We ran PBE on Ge5O3(BO3)2Te4 in C2 and found that its enthalpy of formation is -1.26 eV/atom.